According to r²SCAN+U, triclinic Co(VO)2(PO4)2·4H2O in P-1 has an elastic stiffness constant C45 of 1.6 GPa, an elastic stiffness constant C46 of 0.6 GPa and an elastic stiffness constant C56 of 0.6 GPa.